Simulation summary

compound; symmetry; method; shear modulus G [GPa]; Young's modulus E [GPa]; Poisson's ratio ν; crystallographic density Dx [g/cm3]; hydrostatic bulk modulus [GPa]; universal anisotropy index A^U
tetragonal Sr4AsP2; I-42d; r²SCAN+rVV10; 23.3; 59.3; 0.27; 4.05; 43.7; 0.56